Relaxed structures from a DFT study of In on Hf's site near the interface of amorphous HfO2 on amorphous InGaZnO4

They can include metastable forms and reference structures, such as a clean host or a free molecule. Learned potentials proposed many of the starting structures, and made any amorphous part.

A periodic cell (Ga20Hf39In21O160Zn20, charge +1), relaxed in r2SCAN:
260
Lattice="11 0 0 0 11 0 0 0 26.3517" pbc="T T T"
O 7.861 1.049 0.083
O 6.011 8.395 0.123
In 1.683 9.305 0.251
O 4.356 5.69 0.436
O 5.16 0.081 0.474
Ga 0.815 4.32 0.707
O 3.402 8.263 0.665
In 9.54 2.109 0.924
O 10.323 5.57 0.874
Zn 5.184 2.015 1
O 0.172 7.936 1.141
O 7.602 9.766 1.546
Zn 6.944 7.496 1.597
O 7.151 5.426 1.671
In 4.802 9.56 1.822
In 1.846 1.029 1.895
In 9.657 9.512 1.89
O 0.698 10.278 1.875
O 0.685 2.813 1.974
O 1.799 5.348 1.976
Zn 7.227 0.585 2.072
O 3.607 2.152 2.203
Ga 8.96 5.5 2.24
In 3.595 6.595 2.171
O 8.741 7.437 2.339
O 6.547 2.399 2.395
Ga 0.625 6.754 2.499
O 9.203 0.869 2.707
O 9.178 3.654 2.653
Zn 6.15 4.208 2.839
O 5.309 7.732 2.782
O 3.161 10.455 2.832
Zn 2.9 3.786 2.864
O 1.969 7.811 3.137
O 5.809 10.836 3.412
O 4.486 4.873 3.455
Ga 1.592 9.605 3.581
Zn 4.205 0.945 3.715
O 10.43 5.912 3.654
Zn 8.101 2.424 3.836
In 0.047 3.806 3.798
O 10.272 9.267 3.962
O 1.159 0.612 4.119
O 7.632 5.942 4.535
O 1.946 3.98 4.565
In 9.083 7.568 4.56
In 10.15 0.333 4.652
In 5.737 7.112 4.718
Ga 6.782 10.328 4.86
O 3.615 6.758 4.992
O 7.227 8.595 5.016
O 6.795 3.201 5.099
O 8.139 0.606 5.261
O 10.171 2.635 5.255
O 3.705 1.743 5.403
O 2.034 9.433 5.423
In 3.633 4.725 5.514
Ga 7.257 4.774 5.907
In 1.968 0.623 6.083
Zn 5.415 2.121 6.067
Ga 2.928 7.996 6.105
O 5.913 0.066 6.333
O 5.602 5.532 6.313
O 9.864 7.494 6.53
O 10.945 10.682 6.608
O 4.684 8.471 6.68
Zn 0.301 8.763 6.92
Ga 10.597 3.088 6.994
Ga 7.723 0.973 7.078
O 8.287 4.902 7.441
Ga 4.774 10.134 7.441
O 3.205 4.397 7.536
O 1.792 7.467 7.462
O 0.969 1.934 7.61
O 10.976 4.799 7.593
Zn 5.543 6.983 7.619
O 6.433 2.195 7.733
Ga 9.656 6.165 7.743
O 3.032 10.694 7.699
O 9.166 2.161 7.793
Zn 1.708 5.588 7.989
O 8.409 10.624 8.117
In 10.354 0.387 8.527
O 7.152 7.286 8.628
In 7.76 3.423 8.923
O 5.639 10.347 9.033
Zn 2.134 2.249 9.06
Ga 4.234 4.456 9.119
O 4.454 6.424 9.118
In 7.462 9.197 9.225
O 0.425 9.496 9.154
Ga 2.228 9.955 9.221
Zn 5.552 1.319 9.448
O 3.998 2.608 9.548
O 10.03 6.867 9.484
O 6.02 4.452 9.865
O 3.528 8.856 9.915
O 2.463 5.289 10.047
O 2.244 0.448 10.262
O 7.193 1.876 10.33
In 6.203 6.534 10.422
Ga 3.115 7.06 10.353
O 10.106 1.136 10.463
Ga 10.712 8.414 10.638
O 8.777 4.02 10.68
O 9.006 9.383 10.708
O 1.448 2.763 10.847
Ga 9.412 5.76 10.821
Ga 4.779 9.774 10.995
O 6.28 8.678 11.086
O 1.49 7.702 11.185
O 5.121 0.512 11.354
In 8.373 0.526 11.383
Zn 0.722 0.887 11.478
In 3.485 1.7 11.536
Ga 1.689 4.433 11.5
O 7.906 6.454 11.596
Zn 6.962 3.253 11.712
O 10.916 5.127 11.69
O 4.383 6.646 11.82
In 9.935 3.242 12.421
O 3.433 3.658 12.398
O 0.576 10.1 12.375
O 10.151 7.607 12.463
In 8.13 8.535 12.515
Ga 1.903 8.848 12.606
O 3.702 9.347 12.686
Ga 4.476 5.088 12.777
O 8.237 2.121 12.892
O 6.168 4.379 13.019
O 7.899 10.542 13.134
O 0.375 1.967 13.228
O 1.502 4.748 13.445
Zn 5.07 7.984 13.419
O 2.943 1.136 13.509
Zn 7.545 5.809 13.561
Hf 0.036 6.166 13.649
O 9.379 4.862 13.767
O 6.884 7.607 13.822
O 1.721 7.616 14.141
Zn 0.112 10.974 14.052
Hf 2.132 2.851 14.184
O 4.44 5.622 14.539
Zn 3.366 10.425 14.464
Hf 7.891 0.959 14.693
O 1.513 9.003 14.773
O 6.233 2.291 15.111
O 4.517 8.474 15.207
O 9.602 0.149 15.286
Hf 5.64 4.178 15.346
O 7.312 5.237 15.5
O 9.105 2.573 15.629
O 3.674 3.007 15.628
O 10.53 6.105 15.6
O 1.117 0.139 15.744
O 1.001 2.734 15.778
O 6.618 10.866 15.866
Hf 9.189 4.529 15.991
In 3.485 6.82 15.988
O 2.069 5.313 16.217
O 4.027 10.777 16.209
Hf 4.969 1.422 16.529
Hf 10.608 1.44 16.668
Hf 5.71 9.236 16.692
O 7.321 8.052 17.01
Hf 1.01 9.573 16.961
O 10.558 8.091 17.234
O 5.52 4.307 17.318
O 2.16 7.824 17.282
Hf 2.111 3.515 17.356
O 10.857 4.247 17.404
Hf 0.614 6.298 17.404
O 4.826 7.329 17.655
O 8.341 4.819 17.798
O 10.464 10.621 17.866
O 6.04 1.492 18.149
Hf 6.68 6.144 18.078
O 3.624 2.329 18.163
Hf 8.882 8.711 18.225
O 1.134 1.951 18.337
O 9.411 2.011 18.252
O 2.278 10.248 18.312
O 5.159 9.815 18.609
O 2.094 5.122 18.706
O 7.931 10.42 18.665
Hf 3.439 8.537 19.059
Hf 5.29 3.27 19.214
Hf 9.833 3.851 19.207
O 7.992 7.176 19.248
O 10.567 6.03 19.25
Hf 9.556 0.499 19.607
Hf 2.569 0.878 19.585
O 5.747 5.369 19.648
Hf 6.285 0.193 19.838
O 1.592 7.818 19.803
O 9.901 8.78 20.03
O 6.857 2.588 20.247
O 4.551 1.291 20.341
O 8.57 4.792 20.414
Hf 1.323 5.776 20.433
O 0.415 0.193 20.544
O 2.98 9.987 20.608
O 9.633 2.273 20.729
O 0.39 4.005 20.684
O 4.225 7.622 20.654
O 4.151 3.831 20.789
Hf 9.213 6.679 20.88
O 8.073 0.193 21.004
Hf 0.675 9.161 21.096
O 2.233 1.98 21.308
O 5.965 9.885 21.497
Hf 4.63 5.734 21.577
Hf 0.337 2.223 21.842
Hf 7.622 3.595 21.793
O 0.081 6.965 21.798
O 7.919 7.794 21.914
O 2.522 5.942 22.013
O 6.462 5.216 22.245
Hf 4.11 2.338 22.31
Hf 4.123 9.23 22.262
Hf 7.876 9.756 22.436
O 2.021 8.698 22.602
O 10.058 9.539 22.584
O 4.017 0.235 22.835
O 8.865 5.46 22.802
O 6.156 2.46 22.895
O 5.039 7.377 23.091
O 4.106 4.28 23.205
O 8.75 2.794 23.295
O 0.572 0.789 23.437
O 0.403 3.377 23.502
Hf 1.49 6.964 23.468
Hf 7.202 6.687 23.554
O 8.486 0.062 24.054
O 7.195 8.733 24.137
O 3.222 2.112 24.287
Hf 9.66 4.385 24.358
Hf 10.377 10.4 24.402
O 3.924 9.266 24.501
O 6.094 0.295 24.575
Hf 7.289 1.979 24.578
O 0.059 5.993 24.596
O 2.91 6.337 24.723
Hf 4.097 0.239 24.868
O 5.846 5.824 24.877
O 0.579 8.603 24.9
Hf 1.17 2.049 24.975
Hf 3.948 4.336 25.17
O 8.475 6.34 25.2
Hf 4.551 7.415 25.301
O 8.166 3.62 25.581
O 5.509 3.058 25.746
Hf 7.241 10.006 25.798
O 10.785 0.77 25.931
O 10.692 3.298 25.917
Hf 10.122 7.247 25.869
O 9.269 9.22 25.924
O 2.208 3.674 26.009
O 2.357 0.363 26.12
Zn 6.771 4.797 26.243

A periodic cell (Ga20Hf39In21O160Zn20, charge +1), relaxed in r2SCAN:
260
Lattice="11 0 0 0 11 0 0 0 26.3517" pbc="T T T"
O 7.857 1.069 0.082
O 6.007 8.404 0.124
In 1.683 9.316 0.248
O 4.352 5.702 0.427
O 5.166 0.085 0.465
Ga 0.8 4.332 0.706
O 3.401 8.272 0.658
In 9.544 2.111 0.937
O 10.307 5.576 0.861
Zn 5.189 2.021 1
O 0.174 7.941 1.137
O 7.605 9.777 1.541
Zn 6.949 7.509 1.599
O 7.148 5.436 1.682
In 4.806 9.567 1.819
In 1.846 1.037 1.897
In 9.658 9.515 1.897
O 0.7 10.285 1.871
O 0.679 2.82 1.968
O 1.797 5.358 1.966
Zn 7.231 0.59 2.081
O 3.609 2.159 2.195
Ga 8.96 5.509 2.245
In 3.603 6.599 2.174
O 8.745 7.447 2.339
O 6.551 2.399 2.395
Ga 0.632 6.765 2.499
O 9.21 0.867 2.711
O 9.179 3.659 2.661
O 5.314 7.739 2.781
O 3.168 10.467 2.817
Zn 2.9 3.794 2.851
Zn 6.168 4.205 2.861
O 1.978 7.82 3.131
O 4.49 4.869 3.439
O 5.815 10.837 3.415
O 10.438 5.918 3.648
Ga 1.606 9.614 3.578
Zn 4.216 0.956 3.71
Zn 8.111 2.419 3.846
In 0.05 3.81 3.803
O 10.284 9.265 3.961
O 1.17 0.617 4.114
O 7.655 5.942 4.54
O 1.953 3.986 4.553
In 9.102 7.568 4.577
In 10.165 0.328 4.659
In 5.754 7.116 4.715
Ga 6.791 10.332 4.865
O 3.628 6.748 4.976
O 7.244 8.601 5.011
O 6.8 3.209 5.093
O 8.151 0.613 5.261
O 10.193 2.628 5.263
O 3.724 1.752 5.401
O 2.08 9.446 5.406
In 3.654 4.712 5.5
Ga 7.278 4.774 5.916
In 1.991 0.611 6.078
Zn 5.431 2.122 6.086
Ga 2.938 7.99 6.086
O 5.925 0.071 6.337
O 5.618 5.532 6.293
O 9.873 7.477 6.551
O 10.966 10.663 6.596
O 4.698 8.469 6.656
Ga 10.629 3.078 7.002
Zn 0.298 8.742 6.978
Ga 7.751 0.977 7.083
Ga 4.788 10.124 7.436
O 3.231 4.355 7.516
O 8.304 4.89 7.452
O 1.818 7.445 7.451
O 0.995 1.911 7.619
O -0.001 4.787 7.595
Zn 5.538 6.979 7.599
O 6.474 2.202 7.74
O 3.051 10.692 7.702
O 9.2 2.155 7.806
Ga 9.672 6.153 7.783
Zn 1.741 5.554 7.967
O 8.43 10.616 8.108
In 10.381 0.375 8.515
O 7.148 7.277 8.607
In 7.813 3.425 8.954
O 5.667 10.334 9.024
Zn 2.165 2.149 9.081
Ga 4.247 4.398 9.113
O 4.473 6.361 9.081
O 0.447 9.482 9.116
In 7.489 9.176 9.21
Ga 2.261 9.888 9.206
Zn 5.618 1.296 9.447
O 4.034 2.54 9.531
O 10.024 6.855 9.502
O 3.598 8.791 9.823
O 6.034 4.405 9.878
O 2.521 5.19 10.046
O 2.319 0.346 10.299
O 7.249 1.856 10.341
Ga 3.14 7.002 10.299
In 6.22 6.498 10.387
O 10.168 1.088 10.466
O 8.8 4.033 10.74
Ga 10.774 8.461 10.681
O 9.014 9.366 10.692
O 1.509 2.645 10.887
Ga 9.478 5.807 10.923
Ga 4.785 9.743 10.943
O 1.536 7.652 11.068
O 6.304 8.666 11.094
O 5.205 0.457 11.378
In 8.422 0.5 11.38
Zn 0.78 0.761 11.483
In 3.565 1.66 11.526
Ga 1.734 4.33 11.503
O 7.874 6.417 11.606
Zn 7.01 3.26 11.725
O 10.992 5.051 11.692
O 4.416 6.604 11.779
O 0.52 9.851 12.243
In 9.963 3.197 12.449
O 3.445 3.619 12.403
O 10.145 7.435 12.375
In 8.168 8.482 12.491
Ga 1.919 8.647 12.617
O 3.688 9.283 12.598
Ga 4.483 5.057 12.756
O 8.215 2.071 12.92
O 6.168 4.351 13.045
O 0.298 1.751 13.231
O 8.418 10.489 13.211
Zn 5.109 7.958 13.321
O 3.008 1.049 13.462
O 1.417 4.485 13.492
Zn 7.553 5.797 13.556
Hf 0.15 6.099 13.67
O 9.362 4.797 13.778
O 6.907 7.626 13.833
Zn 10.669 10.745 13.801
O 1.697 7.422 13.985
Hf 2.071 2.665 14.183
Zn 3.497 10.366 14.373
O 4.41 5.632 14.51
Hf 7.942 0.994 14.757
O 1.318 10.039 15.002
O 6.224 2.292 15.143
O 4.466 8.538 15.08
Hf 5.6 4.192 15.334
O 9.693 0.186 15.41
O 7.262 5.267 15.504
O 3.62 2.996 15.618
O 10.478 6.136 15.595
O 9.039 2.585 15.682
In 3.287 6.931 15.735
O 1.345 0.316 15.801
O 0.955 2.737 15.798
O 6.678 10.812 15.798
Hf 9.144 4.571 15.978
O 2.001 5.357 16.197
O 4.08 10.776 16.178
Hf 4.927 1.457 16.539
Hf 5.663 9.234 16.641
Hf 10.557 1.533 16.744
O 7.28 8.055 17.011
Hf 0.954 9.625 17.038
O 2.083 7.888 17.195
Hf 2.097 3.56 17.329
O 5.49 4.312 17.308
O 10.505 8.147 17.253
O 10.805 4.259 17.392
Hf 0.568 6.333 17.388
O 4.739 7.394 17.552
O 8.303 4.878 17.793
O 10.478 10.717 17.915
Hf 6.631 6.171 18.038
O 6.021 1.502 18.142
O 3.603 2.357 18.155
Hf 8.816 8.723 18.246
O 1.116 1.997 18.34
O 9.353 2.057 18.296
O 2.297 10.282 18.305
O 5.159 9.825 18.587
O 2.054 5.157 18.681
O 7.923 10.456 18.674
Hf 3.445 8.545 19.014
Hf 5.274 3.298 19.209
Hf 9.806 3.898 19.218
O 10.533 6.06 19.241
O 7.936 7.199 19.257
Hf 2.558 0.908 19.601
O 5.697 5.408 19.619
Hf 9.527 0.534 19.652
Hf 6.258 0.201 19.827
O 1.568 7.854 19.75
O 9.872 8.809 20.027
O 6.841 2.624 20.241
O 4.533 1.311 20.334
O 8.536 4.826 20.411
Hf 1.302 5.815 20.416
O 0.397 0.223 20.558
O 4.202 7.643 20.622
O 2.962 10.011 20.599
O 0.37 4.044 20.68
O 9.607 2.315 20.759
O 4.138 3.851 20.784
Hf 9.186 6.707 20.878
O 8.036 0.225 21.021
Hf 0.66 9.182 21.088
O 2.22 2.013 21.313
O 5.945 9.895 21.485
Hf 4.615 5.761 21.563
Hf 7.614 3.61 21.797
O 0.067 7 21.778
Hf 0.327 2.263 21.854
O 7.906 7.82 21.919
O 2.503 5.967 21.995
O 6.447 5.238 22.228
Hf 4.103 9.253 22.247
Hf 4.103 2.366 22.313
Hf 7.852 9.78 22.448
O 2.003 8.716 22.588
O 10.041 9.565 22.577
O 4.005 0.256 22.828
O 8.851 5.474 22.796
O 6.145 2.486 22.894
O 5.017 7.393 23.069
O 4.09 4.304 23.199
O 8.737 2.814 23.311
O 0.556 0.816 23.435
O 0.396 3.406 23.508
Hf 7.187 6.701 23.548
Hf 1.478 6.982 23.463
O 8.476 0.073 24.061
O 7.165 8.75 24.137
O 3.216 2.133 24.284
Hf 9.639 4.41 24.371
Hf 10.369 10.415 24.401
O 3.913 9.284 24.49
O 6.088 0.317 24.566
Hf 7.273 2.009 24.59
O 0.046 6.015 24.586
O 2.899 6.359 24.715
Hf 4.091 0.256 24.863
O 5.834 5.842 24.867
O 0.574 8.619 24.894
Hf 1.161 2.063 24.979
Hf 3.934 4.352 25.165
O 8.467 6.359 25.188
Hf 4.542 7.436 25.295
O 8.14 3.654 25.586
O 5.495 3.07 25.743
Hf 7.232 10.026 25.799
O 10.783 0.777 25.932
O 10.674 3.305 25.915
Hf 10.114 7.264 25.867
O 9.261 9.23 25.916
O 2.192 3.695 26.001
O 2.354 0.38 26.114
Zn 6.742 4.824 26.255

A periodic cell (Ga20Hf39In21O160Zn20, charge +1), relaxed in r2SCAN:
260
Lattice="11 0 0 0 11 0 0 0 26.3517" pbc="T T T"
O 7.886 1.027 0.085
O 6.045 8.367 0.102
In 1.712 9.28 0.253
O 4.376 5.681 0.425
O 5.184 0.061 0.47
Ga 0.831 4.313 0.707
O 3.438 8.249 0.664
In 9.561 2.09 0.942
O 10.322 5.545 0.851
Zn 5.221 1.995 1.012
O 0.201 7.91 1.129
O 7.616 9.744 1.535
Zn 6.983 7.49 1.591
O 7.174 5.408 1.689
In 4.83 9.552 1.827
In 1.868 1.015 1.9
In 9.678 9.502 1.888
O 0.725 10.257 1.862
O 0.719 2.812 1.975
O 1.823 5.351 1.954
Zn 7.261 0.562 2.085
O 3.634 2.139 2.19
Ga 8.985 5.487 2.247
In 3.631 6.582 2.178
O 8.775 7.428 2.334
O 6.585 2.374 2.41
Ga 0.657 6.748 2.499
O 9.246 0.807 2.678
O 9.199 3.629 2.662
Zn 2.913 3.769 2.843
O 5.353 7.725 2.764
O 3.185 10.45 2.82
Zn 6.198 4.184 2.891
O 1.997 7.806 3.134
O 4.503 4.859 3.42
O 5.833 10.819 3.414
O 10.459 5.899 3.641
Ga 1.608 9.6 3.566
Zn 4.24 0.94 3.709
In 0.075 3.797 3.8
Zn 8.119 2.426 3.878
O 10.321 9.252 3.953
O 1.168 0.636 4.081
O 1.975 4.009 4.545
In 10.165 0.325 4.634
O 7.687 5.957 4.552
In 9.137 7.565 4.58
In 5.809 7.151 4.706
O 3.684 6.8 4.948
Ga 6.806 10.36 4.88
O 7.287 8.634 5.011
O 6.779 3.266 5.084
O 8.148 0.677 5.234
O 10.183 2.64 5.25
O 3.734 1.753 5.38
O 2.091 9.475 5.389
In 3.686 4.761 5.458
Ga 7.29 4.806 5.944
In 1.988 0.64 6.036
Zn 5.414 2.177 6.099
Ga 2.974 8.032 6.059
O 5.933 0.126 6.332
O 5.639 5.592 6.296
O 10.965 10.669 6.549
O 9.893 7.48 6.558
O 4.708 8.553 6.65
Zn 0.318 8.75 6.947
Ga 10.623 3.106 6.987
Ga 7.725 1.048 7.072
O 1.845 7.468 7.403
Ga 4.776 10.207 7.439
O 3.267 4.361 7.453
O 8.315 4.921 7.475
O 0.997 1.93 7.559
O 0.009 4.809 7.581
Zn 5.559 7.062 7.577
O 3.032 10.762 7.695
O 9.186 2.199 7.79
O 6.462 2.272 7.752
Ga 9.681 6.174 7.811
Zn 1.759 5.578 7.896
O 8.401 10.64 8.031
In 10.353 0.374 8.444
O 7.146 7.362 8.601
Zn 2.215 2.144 8.981
In 7.857 3.475 9.011
Ga 4.298 4.474 9.02
O 4.454 6.442 9.039
O 5.638 10.444 9.031
O 0.42 9.486 9.063
In 7.442 9.27 9.205
Ga 2.225 9.932 9.182
Zn 5.601 1.411 9.499
O 9.999 6.845 9.545
O 4.009 2.66 9.582
O 6.055 4.492 9.773
O 3.578 8.87 9.829
O 2.463 5.306 9.887
O 2.281 0.38 10.286
Ga 3.118 7.077 10.267
O 10.136 1.105 10.35
O 7.247 1.936 10.38
In 6.177 6.565 10.357
Ga 10.689 8.454 10.615
O 8.976 9.42 10.677
O 1.487 2.687 10.751
O 8.837 4.095 10.838
Ga 4.753 9.859 10.941
Ga 9.438 5.875 11.05
O 1.502 7.746 11.028
O 6.245 8.749 11.065
Ga 1.645 4.4 11.236
O 5.087 0.594 11.355
In 8.465 0.583 11.391
Zn 0.699 0.831 11.406
In 3.43 1.773 11.544
O 7.757 6.461 11.629
O 4.372 6.656 11.748
Zn 7.098 3.337 11.794
O 0.073 5.122 11.786
O 0.424 9.969 12.225
O 10.04 7.44 12.292
In 8.053 8.538 12.45
O 3.025 3.913 12.525
Ga 1.868 8.862 12.462
O 3.636 9.385 12.628
In 10.029 3.309 12.769
Ga 4.349 5.156 12.795
O 8.302 2.135 12.938
O 6.012 4.328 13.015
O 8.021 10.551 13.141
O 0.382 1.718 13.197
Zn 4.986 8.051 13.364
O 3.006 1.183 13.492
Zn 7.363 5.902 13.595
Hf 0.048 6.14 13.732
O 9.165 5.037 13.77
O 2.1 6.557 13.825
O 6.793 7.735 13.85
O 0.647 4.182 14.021
O 1.358 7.839 13.982
Zn 0.027 10.895 13.97
Hf 2.037 2.75 14.29
Zn 3.273 10.422 14.467
O 4.481 5.626 14.566
Hf 7.893 0.93 14.695
O 6.242 2.24 15.101
O 4.367 8.482 15.164
O 1.396 10.196 15.158
O 9.691 0.27 15.338
Hf 5.597 4.13 15.332
O 9.014 2.661 15.593
O 3.697 3.023 15.62
O 7.193 5.311 15.561
O 10.47 6.182 15.688
O 6.667 10.786 15.843
In 3.41 6.768 15.93
O 1.229 2.149 16.007
Hf 9.106 4.631 15.961
O 4.072 10.777 16.191
O 2.024 5.223 16.288
Hf 4.956 1.426 16.529
Hf 5.647 9.204 16.626
Hf 10.406 1.635 16.756
O 7.25 7.992 17.044
Hf 0.99 9.589 16.98
O 2.075 7.817 17.203
O 10.811 4.064 17.289
O 5.515 4.241 17.332
O 10.524 8.157 17.307
Hf 2.08 3.467 17.446
Hf 0.593 6.301 17.427
O 4.737 7.315 17.614
O 8.347 4.873 17.786
O 10.608 10.854 17.781
Hf 6.67 6.094 18.035
O 6.033 1.47 18.146
O 3.586 2.269 18.169
O 9.254 2.014 18.338
Hf 8.798 8.652 18.264
O 2.305 10.3 18.275
O 5.174 9.78 18.577
O 7.956 10.42 18.627
O 1.034 2.199 18.704
O 2.037 5.104 18.744
Hf 3.465 8.53 19.038
Hf 5.293 3.234 19.222
Hf 9.957 3.758 19.239
O 10.549 5.978 19.229
O 8.001 7.131 19.303
Hf 9.62 0.404 19.649
O 5.746 5.338 19.634
Hf 2.555 0.875 19.653
Hf 6.311 0.183 19.82
O 1.581 7.821 19.757
O 9.941 9.098 19.937
O 4.547 1.259 20.348
O 6.831 2.517 20.279
O 8.584 4.653 20.375
Hf 1.326 5.803 20.464
O 0.524 0.198 20.579
O 4.228 7.598 20.625
O 2.997 9.96 20.6
O 9.707 2.195 20.752
O 4.159 3.81 20.793
O 0.352 4.075 20.827
Hf 9.195 6.501 20.919
O 8.087 0.169 20.995
Hf 0.704 9.169 21.092
O 2.278 1.995 21.385
O 5.993 9.848 21.476
Hf 4.652 5.711 21.563
Hf 7.63 3.529 21.804
O 0.057 6.999 21.753
Hf 0.382 2.22 21.883
O 8.003 7.755 21.915
O 2.535 5.946 22.023
O 6.495 5.194 22.213
Hf 4.138 2.323 22.329
Hf 4.153 9.212 22.255
Hf 7.915 9.723 22.423
O 2.047 8.682 22.596
O 10.095 9.541 22.576
O 4.045 0.211 22.837
O 8.885 5.396 22.772
O 6.181 2.446 22.924
O 5.07 7.348 23.068
O 4.133 4.273 23.207
O 8.778 2.761 23.31
O 0.602 0.776 23.457
O 0.431 3.36 23.549
Hf 7.21 6.668 23.547
Hf 1.508 6.965 23.484
O 8.505 0.031 24.05
O 7.208 8.712 24.113
O 3.265 2.097 24.306
Hf 9.682 4.355 24.377
Hf 10.399 10.386 24.407
O 3.954 9.239 24.491
O 6.117 0.28 24.577
Hf 7.316 1.958 24.599
O 0.065 5.982 24.575
O 2.921 6.336 24.721
Hf 4.122 0.213 24.872
O 5.868 5.798 24.871
O 0.602 8.584 24.897
Hf 1.199 2.025 25.003
Hf 3.974 4.314 25.173
O 8.496 6.316 25.165
Hf 4.576 7.394 25.306
O 8.182 3.608 25.592
O 5.536 3.048 25.762
Hf 7.261 9.985 25.79
O 10.804 0.747 25.94
O 10.707 3.272 25.933
Hf 10.135 7.228 25.865
O 9.287 9.194 25.915
O 2.226 3.667 26.008
O 2.379 0.34 26.116
Zn 6.778 4.778 26.264
